DFT results

## gallium zinc oxide (amorphous, 1 Ga per 1 Zn), O vacancy holding one H (charge 0; as H on metal; the missing O was bonded to 2 Ga and 2 Zn; nearest metals Zn at 1.8 Å, Ga at 2.1 Å, Zn at 2.6 Å, Ga at 2.8 Å and Zn at 3.1 Å)
HSE06 on r2SCAN geometries results
remark: not checked against measurements; a learned potential made the glass; it may ionize in a larger cell; this form is never the stable one in HSE06
rms width of the whole ESR spectrum from In, Ga and H hyperfine coupling: 106.7 mT
standard deviation σ of the entire In, Ga and H hyperfine pattern in ESR after removing the nucleus with the largest contribution: 6.0 mT
spin-density participation ratio normalised to a cell of about 160 atoms: 0.033

## indium gallium oxide (amorphous, 1 In per 5 Ga), O vacancy with one H 3.3 Å away (charge 0; as H on metal; the missing O was bonded to 3 Ga; the metals nearest to the vacant site are Ga at 1.4 Å, Ga at 1.8 Å, Ga at 2.2 Å, Ga at 3.2 Å and Ga at 3.6 Å)
r2SCAN results
remark: not checked against measurements; a learned potential made the glass; this form is never the stable one in HSE06
rms width of the whole ESR spectrum from In, Ga and H hyperfine coupling: 73.3 mT
standard deviation σ of the entire In, Ga and H hyperfine pattern in ESR after removing the nucleus with the largest contribution: 19.8 mT
spin-density participation ratio normalised to a cell of about 180 atoms: 0.042

## amorphous In-Ga-Zn oxide (In:Ga:Zn = 1:1:2), O vacancy with one H 3.4 Å away (charge 0; as H on metal; the missing O was bonded to 1 Ga and 3 Zn; the metals nearest to the vacant site are Zn at 1.8 Å, Ga at 1.8 Å, Zn at 2.9 Å, Zn at 3.4 Å and Zn at 3.4 Å)
LAK on r2SCAN geometries results
remark: not checked against measurements; a learned potential made the glass; this form is never the stable one in HSE06
rms width of the whole ESR spectrum from In, Ga and H hyperfine coupling: 37.4 mT
standard deviation σ of the entire In, Ga and H hyperfine pattern in ESR after removing the nucleus with the largest contribution: 6.2 mT
spin-density participation ratio normalised to a cell of about 160 atoms: 0.048